compound	system	theory	remark	smallest-magnitude principal value of the ²⁹Si hyperfine tensor [MHz]	²⁹Si A-tensor principal component of second-largest magnitude [MHz]	largest-magnitude principal component of A(²⁹Si) [MHz]
Si	substitutional Sb dopant complexed with a substitutional Te dopant (SbSi–TeSi), charge 0, spin 1/2, about C3v symmetry, nucleus: Si with 3 Si at 2.33 to 2.34 Å and 1 Te at 2.57 Å, with the most spin, mean of 3 alike	HSE06	the cell is far too small for this state; the isotropic part lacks core polarization	-2.03	-2.11	-31.2